crystal & symmetry & system & experiment & theory & remark & calculated energy gap [eV] \\
\hline
zinc mercury sulfide (Zn$_4$HgS$_5$) & No. 160 & - & - & GGA-PBEsol & - & 0.87 \\
intermetallic Mg$_2$Co$_3$Ga & No. 166 & (0001)-plane biaxial strain: -2% & - & r²SCAN & - & 0.00 \\
Cu$_2$SrSiS$_4$ & No. 121 & - & Cu2SrSiS4 (trigonal): band gap = 3.04 eV & WC & - & 1.25 \\
sodium dysprosium sulfide (NaDyS$_2$) & No. 166 & - & - & HSE & - & 0.00 \\
bismuth niobium oxide (BiNbO$_4$) & No. 88 & - & BiNbO4 (phase not stated): band gap = 2.6 eV & HSE & - & 4.12 \\
VSeCl & C2/m & on the lattice of VSCl & - & HSE06+D3(BJ) & doubtful: the run may have ended in a false, metastable or unconverged electronic or spin state & 0.00 \\
SnGe$_2$S$_6$ & No. 15 & - & - & evGW0@r2SCAN & - & 3.46 \\
magnesium cadmium zinc selenide (Mg$_2$CdZnSe$_4$) & No. 115 & - & - & DSH & - & 3.34 \\
intermetallic Y$_2$Ir$_3$Zn & No. 166 & - & - & HSE & - & 0.00 \\
intermetallic Ni$_2$AuGa & No. 123 & - & - & rSCAN & - & 0.00 \\
rhombohedral KNbO3 & R3m & +1.5% uniaxial strain along [1-100] & - & DSH & - & 4.38 \\
intermetallic AgCuAl$_6$ & No. 123 & - & - & GGA-PBEsol & - & 0.00 \\
intermetallic NbSn & No. 198 & - & - & WC & - & 0.00 \\
rubidium sodium lithium selenide (RbNaLi$_2$Se$_2$) & No. 99 & in the RbNaLi$_2$S$_2$ lattice & - & TASK & - & 4.67 \\
titanium niobium carbide (TiNbC$_2$) & No. 166 & - & - & GGA-PBEsol & - & 0.00 \\
33R-SiC & No. 160 & +1% biaxial strain in (11-20), no Poisson relaxation & unstrained SiC (33R, R3m): band gap = 3.01 eV (4 K, indirect, exciton energy gap (exciton binding energy not added)) & DD-r2SCANH & - & 3.08 \\